Computed values

Formula; Symmetry; System; Method; Remark; Result
a 2-atom Cu cluster on bare monoclinic WO3(001); -; unreacted with the surface; HSE06+D3(BJ)//r2SCAN+rVV10; "the same calculation in r2SCAN+rVV10 missed its lab check; the two forms lie at unlike depths, so it's no preference of shape; the program warned about an electronic state"; E(heaped or upright) − E(flat-lying) 1.46 eV
bare β-Ga2O3(010); -; "Cl atom (in ClMoO2; bonded to Mo, and to Ga of the surface) of reacted MoO2Cl2 (split into ClMoO2 (on Ga and O) and Cl (on Ga)), coverage 0.73 per nm²"; HSE06 ΔSCF on r2SCAN+rVV10 geometries; "its lab check passed, but had no case like this; the surface is metastable, as it has a lower form; other products may be lower"; BE(Cl 2p3/2) relative to E_vac of the surface prior to adsorption (single-line experimental calibration) 205.05 eV
the reaction Mo(acac)3* → Mo(CH3C(O)CC(CH3)O)(acac)2* + H* on Mo(110) precovered with 9.1 O per nm²; -; 1.75 nm² cell, acac: acetylacetonate; RPBE//rev-vdW-DF2; the barrier may be too high, as the path starts above the reactants' lowest state; "apparent activation energy relative to the gas-phase reactant 1.29 eV; ΔE_TS relative to the clean surface (gas-phase reference for both) 2.65 eV"
aqueous HF₂⁻ cleavage of the B-N bond of the B(NH₂)₂-NHB(NH₂)₂ cluster, a model of boron nitride; -; 3 further explicit waters, etchant at 1 mol/L, associative path; ωB97M-V/SMD//B3LYP-D4; this method missed its lab check; "E_el(reactant complex) − E_el(separated reactants) -45.5 kJ/mol; electronic energy of the B–F bond-forming first transition state with respect to the separated reactants -16.1 kJ/mol; electronic energy ΔE of the first intermediate (an adduct) with the separated reactants as zero -73.5 kJ/mol; electronic energy of TS2 (H transfer) relative to the separated reactants -14.2 kJ/mol; electronic energy of the second intermediate (adduct) relative to the isolated reactants -24.6 kJ/mol; electronic energy of TS3 (H transfer) relative to the separated reactants -23.3 kJ/mol"
ordered Hf₀.₅Zr₀.₅O₂; No. 7; Ti(Hf)-Sr(Hf) associate, polar orthorhombic phase, Hf and Zr in alternate (001) planes, charge -1, spin 1/2, about C1 symmetry, nucleus: Hf with 7 O at 2.03 to 2.27 Å, 2.08 Å from the atom with the most spin; hybrid DFT (HSE06); "this charge is never the stable one; the isotropic part lacks core polarization"; "isotropic hyperfine coupling constant of ¹⁷⁷Hf -25.5 MHz; axial part (A∥ − A_iso)/2 of the ¹⁷⁷Hf hyperfine tensor 0.71 MHz"
cubic gallium phosphide; -; S(P)-O(P) associate, charge +1, spin 1/2, about Cs symmetry, nucleus: P with 4 Ga at 2.36 to 2.37 Å, 9.81 Å from the atom with the most spin; r2SCAN on HSE06 geometries; this charge is never the stable one; net spin within the atom's Voronoi cell 0.004 electrons
AlSb (F-43m) with Te on 3.12% of the Sb sites (5.4×10²⁰ cm⁻³); -; periodic array of neutral dopants, at the undoped r2SCAN+rVV10 lattice, no spin-orbit coupling; HSE06 on r2SCAN geometries; not checked against measurements; "v_doped/v_undoped (band velocity at the Fermi surface, supercell folding corrected) 0.99; spectral weight of the unfolded band at the Fermi surface 92 %; site-projected band weight on Te (Fermi surface) 3.9 %; Fermi-surface band character from the original atom on the dopant site, before substitution 1.7 %"
bare monoclinic HfO2(-111); -; one impact of a neutral 50 eV Ar atom, incident at 75° from the normal, on a line that passes 0.52 Å from O at the top and 1.84 Å from Hf 0.9 Å below the top, slab at 0 K; r2SCAN+rVV10 on r2SCAN geometries; "not checked against measurements; one trajectory, not a mean; too near zero to tell its sign"; lasting change in total energy on going from the undisturbed target and free incident particle to the relaxed target plus any departed particles at rest -0.01 eV
alpha-quartz silica; -; Zr(Si)-S(O) associate, charge +3, spin 1/2, about C1 symmetry, nucleus: O with 1 Si at 1.66 Å and 1 Zr at 1.88 Å, 2.92 Å from the atom with the most spin; DD-PBE0 on HSE06 geometries; -; "isotropic part of the ¹⁷O hyperfine tensor -8.06 MHz; A_dip(¹⁷O) (A∥ = A_iso + 2A_dip) -2.39 MHz; C_Q(¹⁷O) -2.91 MHz; net spin within the atom's Voronoi cell 0.020 electrons"
pristine Co(0001) slab; -; "band of the bend of CH bonded to two C and two Co (the lower in wavenumber of 2 such; one mode per cell) at the reacting site after the step aniline → NHPh* + H* (aniline dissociates at a bond to H), 0.8 nm² cell"; rev-vdW-DF2; "such values missed their lab check in r2SCAN+rVV10; the product may have lower forms"; wave number (harmonic) 824 cm-1
otherwise H-covered Si(001)-2×1; -; "band of the Ge-N stretch of NH2 bonded to Ge (mixed with the wag of NH2 bonded to Ge; one mode per cell) at the reacting site after the step NH3(g) → NH2* + H* (at the two atoms of one dimer (bare Ge and bare Ge)), 2.4 nm² cell"; rev-vdW-DF2; the product may have lower forms; wave number (harmonic) 646 cm-1
monoclinic HfO2(001) on amorphous SiO2; -; "Hf atom (bonded to 6 O at 1.95 to 2.32 Å; 3.4 Å from the defect's centre; 1.4 Å into the monoclinic HfO2 from the interface) at an O vacancy with added 2 H (charge +4; 0.1 Å into the amorphous SiO2 from the interface) in a stack"; PBEsol ΔSCF on HSE06 geometries; "atoms' shifts narrowly missed their lab check; one small model of the interface; the passivant doesn't stay bonded at the defect; a final state kept from drawing electrons into an empty level; the frozen core made Hf's shifts 21% too large in test molecules"; "Hf 4f core-level shift relative to the same atom in the defect-free structure 1.08 eV; Hf 4f initial-state shift referenced to the same atom without the defect 1.09 eV; final-state term of ΔE_B(Hf 4f) relative to the same atom in the defect-free model -0.01 eV"
a-HfO₂ between two TiN(001) contacts; -; "Ti atom (bonded to 5 N at 2.00 to 2.16 Å and 1 F at 2.17 Å; bonded to the added F; in the electrode's outer plane) at F on O's site (2.0 Å into the amorphous HfO2 from the electrode's outer plane) in a stack"; r2SCAN ΔSCF; "atoms' shifts narrowly missed their lab check; one small model of the interface; the stack has a lower, rebuilt form"; "Ti 2p3/2 BE (vs. E_F, calibrated to one measured line) 455.11 eV; Ti 2p XPS chemical shift from the mean line of the electrode interior in the defect-free stack -0.07 eV"
Ga-Zn-O in the amorphous phase (Ga:Zn at. ratio 1:1); -; "Ga atom (bonded to 4 O; 3.17 Å from the defect) at an O vacancy holding one H (charge +1; as H on metal; the missing O was bonded to 1 Ga and 3 Zn; nearest metals Ga at 1.9 Å, Zn at 2.1 Å, Zn at 2.7 Å, Ga at 2.8 Å and Zn at 3.1 Å)"; LAK on r2SCAN geometries; "such values missed their lab check; a learned potential made the glass; the sign means little, as η is near 1"; C_Q(⁷¹Ga) 14.1 MHz
LaF₃ surface with (0001) orientation; -; ligand transfer F* + SiF2Cl2 → Cl* + SiF3Cl, which hands Cl to a top La atom (originally bonded to 9 F), 1.33 nm² cell; transition-state theory on RPBE//r2SCAN+rVV10; "r2SCAN+rVV10 missed its lab check on barriers; a higher saddle may lie on the way; other bonds change too; the saddle covers only a later part of the step"; "log10 of the reaction rate per free site (s⁻¹) from the gas at 1 Torr and 150 °C -7.5; log10 of the reaction rate per free site (s⁻¹) from the gas at 1 Torr and 250 °C -6.0; log10 of the reaction rate per free site (s⁻¹) from the gas at 1 Torr and 350 °C -5.0"
gas-phase reaction TiCpCl3 → TiCpCl2 + Cl; -; -; a collision-limit estimate on ωB97M(2)//PBE0-D3(BJ); not checked against measurements; "log10(k∞,max/s⁻¹) at 200 °C -22.5; log10(k∞,max/s⁻¹) at 300 °C -15.7; log10(k∞,max/s⁻¹) at 400 °C -10.8"